Simulation summary

Task: estimate the ωB97M-V//ωB97X-D3(BJ) result for gaseous Mg(OH)(OEt) (name: ethoxo(hydroxo)magnesium).
Answer: change in the cation's energy on relaxing from the neutral's geometry -0.40 eV